Simulation summary

Within r²SCAN+rVV10, a capacitor stack at 0 V (film: wurtzite Zn0.67Mg0.33O (0001), both electrodes: N-terminated WN (0001)) (film thickness: 8 cation planes, alloy order: zigzag minority-cation chains, electrodes: NiAs-type WN strained to the film, interfaces: abrupt, single domain) (remark: not checked against measurements) is found to have a mean out-of-plane polar cation-anion offset in the bulk of 0.61 Å.
Within r²SCAN+rVV10, a short-circuited CoSi2(001)/Hf0.5Zr0.5O2(001)/CoSi2(001) capacitor with a ferroelectric Pca2_1 film and Si-terminated electrodes (8 cation planes thick, ordered alloy, fluorite-type CoSi2 strained to fit the film, abrupt single-domain model, polarization counted from cubic fluorite, with 1/2 F added for each outermost cation at its top interface, polarized away from the top interface) (remark: not checked against measurements) is found to have a mean out-of-plane polar cation-anion offset in the bulk of 0.29 Å.